When the recoil ejection of N from the surface of initially clean Mo(110) with 10.7 N atoms added per nm² (single recoil event of 10.2 eV, N knocked outward at 0° to the surface normal, starting 0.33 Å below the highest atom, 3 N-Mo bonds to the substrate, 0.84 nm² supercell at 0 K) is calculated with r2SCAN molecular dynamics, the restoring force on N at 47.65 fs is 1.21 eV/Å and the restoring force on N at 61.56 fs is 0.46 eV/Å.